First-principles data

We ran BLYP on monoclinic PtPdNi2 [C2/m, no. 12] (+2% uniaxial strain along [100]) and found that its mean atomic volume is 14.3 Å3/atom.